DFT results

crystal	system	method	remark	result
otherwise H-covered Si(110)	reaction SiH2Cl2(g) → SiHCl2* + H* (dissociative adsorption) at two top atoms that surface each other across a trough (bare Si and bare Si), 1.25 nm² cell	rev-vdW-DF2//r2SCAN+rVV10	not checked against measurements	adsorption energy before reaction, E(adsorbed) − E(separated) -0.27 eV; energy change on going from the separated reactants to the product -2.34 eV
amorphous SiO2 with a surface OH density of 4.1 nm⁻²	etch step (*O)2SiF2 + H2(g) → (*O)SiHF2 + *OH (H2 breaking the Si-O back bond; once the site has reacted with 1 HF), Si center, neighbors before reaction F (1.57 Å), F (1.58 Å), O (1.60 Å) and O (1.61 Å), scission of the 1.61 Å bond, 1.45 nm² cell	HSE06-D3(BJ)//r2SCAN+rVV10 with a ωB97M-V cluster correction	not checked against measurements; one patch of a glass that a learned potential made; one site of one small amorphous model; the surface is metastable, as it has a lower form	E_ads = E(surface + reactant) − E(surface) − E(reactant) -0.05 eV; E_rxn (product minus isolated reactants) 0.74 eV